Al4Sb3As (space group No. 215), Na interstitial (Na_i), alloy with an ordered atomic arrangement by HSE06 hybrid DFT (remark: a lower state may be missing; this method missed its lab check) => most positive stable charge 1 e, lower limit of the stable charge states 0.00 e
Al8SbAs7 (space group No. 216), Mn dopant on an Al site (Mn_Al), ordered alloy, 16e, local environment 3As+1Sb, average bond 2.49 Å by HSE06 hybrid DFT (remark: a further charge may be stable; this method missed its lab check) => most positive stable charge 0.00 e, lower limit of the stable charge states -1 e
luzonite Ga3AlAs4 (space group P-43m), interstitial Cr, an ordered alloy by DD-RSH-CAM (remark: a lower state may be missing; a charge may not be stable; this method missed its lab check) => most positive stable charge 2 e
Ge4SeS3 (space group No. 2), I dopant on a Se site (I_Se), alloy with an ordered atomic arrangement by DD-RSH-CAM (remark: this method missed its lab check) => most positive stable charge 1 e, lower limit of the stable charge states -1 e
Ge4Se3S (space group P-1), Ga on Ge's site, an ordered alloy, on the 2i site with 1 S + 2 Se neighbours at a mean 2.53 Å by HSE06 hybrid DFT (remark: not checked against measurements) => most positive stable charge 1 e, lower limit of the stable charge states -1 e
gallium aluminum arsenide Ga7AlAs8 (space group No. 216), Cr dopant on a Ga site (Cr_Ga), ordered compound, not a random alloy, Wyckoff site 4a, 4 × As at d_avg = 2.46 Å by r2SCAN with HSE06 band edges (remark: this method missed its lab check) => most positive stable charge 1 e, lower limit of the stable charge states -1 e
orthorhombic diantimony triselenide, H interstitial (H_i) by HSE06 hybrid DFT (remark: a lower state may be missing) => most positive stable charge 1 e, lower limit of the stable charge states -1 e
hafnium(IV) oxide (space group No. 137), In dopant on a Hf site (In_Hf) by DD-RSH-CAM (remark: a further charge may be stable; this method missed its lab check) => most positive stable charge 1 e, lower limit of the stable charge states -3 e
tetragonal BaTiO3 (space group P4mm), Ni on Ti's site by r2SCAN with HSE06 band edges (remark: the perfect host is probably unstable at 0 K; a further charge may be stable; a lower state may be missing; this method missed its lab check) => most positive stable charge 2 e
cadmium(II) telluride, Sb dopant on a Cd site (Sb_Cd) by r2SCAN+rVV10 with HSE06 band edges (remark: a charge may not be stable; a further charge may be stable) => most positive stable charge 2 e
InAlP2 (space group P-4m2), Re on Al's site by r2SCAN with HSE06 band edges => most positive stable charge 2 e, lower limit of the stable charge states -1 e
magnesium zinc selenide MgZn3Se4 (space group No. 215), Rh dopant on a Zn site (Rh_Zn), alloy with an ordered atomic arrangement by DD-RSH-CAM (remark: a charge may not be stable) => most positive stable charge 2 e
2H-MoTe2 (space group P63/mmc), La on Mo's site by HSE06 hybrid DFT (remark: not checked against measurements) => most positive stable charge 0.00 e
rhombohedral dibismuth triselenide, Li dopant on a Bi site (Li_Bi) by r2SCAN+rVV10 with HSE06 band edges (remark: this method missed its lab check) => most positive stable charge 0.00 e, lower limit of the stable charge states -2 e
C-type dysprosium sesquioxide, Ba dopant on a Dy site (Ba_Dy), at the 8a Wyckoff position with 6 O nearest neighbours, average distance 2.28 Å by HSE06 hybrid DFT (remark: not checked against measurements) => most positive stable charge 1 e, lower limit of the stable charge states -1 e
indium aluminum arsenide InAl3As4 (space group No. 215), C dopant on an Al site (C_Al), alloy with an ordered atomic arrangement by HSE06 hybrid DFT (remark: this method missed its lab check) => most positive stable charge 1 e